Compound  System  Theory  Remark  Electrostatic potential step Δφ across the slab (vacuum above minus below) [mV]
a bilayer of H-WSTe (Te-W-S from the bottom) on WSe2 midway between AbA BcB and AbA CaC stacking  sites lettered from the bottom, anions in capitals, strained to a common lattice  HSE06-D3(BJ) on r2SCAN+rVV10 geometries  not checked against measurements  -1448.0